Calculated properties

* CdHgZn₂S₄ (cadmium mercury zinc sulfide) (space group No. 156), (112̄0) surface, 6.0 Å slab: DFT-PBE electron affinity (EA) 4.18 eV
* t-ZrO₂(100), 7.2 Å slab: DFT-PBEsol electron affinity (EA) 2.45 eV [observed: ZrO2 (phase not stated): electron affinity 2.07 eV]
* In₃Se₂S (space group No. 8), 2D form, 2 monolayers: DFT (LDA) (remark: doubtful) electron affinity (EA) 4.67 eV
* wurtzite BN(101̄0), 6.6 Å slab: revTPSS electron affinity (EA) 1.06 eV [observed: BN (cubic, F-43m): electron affinity -0.3 eV]
* SrZnO₂ (strontium zinc oxide) (space group No. 62), (001) surface, 16.9 Å slab: HSE06@PBE electron affinity (EA) 3.02 eV
* ordered SnSe₀.₅Te₀.₅ (space group No. 11), 2D form, 1-layer-thick film: r2SCAN+rVV10 electron affinity (EA) 3.28 eV
* Sc3AlN4 (space group C2/m), (010) surface, 6.2 Å film: HSE03 (remark: doubtful: the cells may differ in a second way, such as a distortion that only some of them made, so their differences needn't come from the stated change) electron affinity (EA) 1.96 eV
* Ga₄TeSe₂S (space group No. 10), 2D form, 2 monolayers: HSE06@PBE electron affinity (EA) 3.58 eV